Computed values

formula & space group & system & functional & remark & result \\
\hline
Cs2MnSnTe4 & Fddd & - & r2SCAN+rVV10 & - & calculated bandgap 1.16 eV \\
As$_{2}$Te$_{11}$Cl$_{4}$ & C2, monoclinic & - & r2SCAN+D4 & - & formation energy per atom -0.24 eV atom⁻¹ \\
BaMg$_{5}$Sb$_{4}$ & P$\bar{3}$m1, trigonal & - & HSE06 & - & calculated direct band gap 1.68 eV \\
rhombohedral BiAlO$_{3}$ & R3c, rhombohedral & - & HSE06 & - & calculated bandgap 4.10 eV \\
KMnCl$_{2}$F$_{2}$ & P4/mmm, tetragonal & - & r2SCAN+U & - & average volume per atom 20.3 Å³/atom \\
YCo$_{3}$Zn$_{2}$ & P6/mmm, hexagonal & wavelength: 633, thickness: 10 & r2SCAN, for the best-conducting or the mean polarisation & above a zero of ε1 at 3.73 eV that is too damped to count & lowest plasmon energy (best-conducting or mean polarization) 13.82 eV \\
LuIrS & F-43m & - & vdW-DF3-opt2 & - & formation energy per atom -0.64 eV atom⁻¹ \\
VW4C4N & P3m1 & - & r2SCAN & - & formation energy per atom -0.36 eV atom⁻¹ \\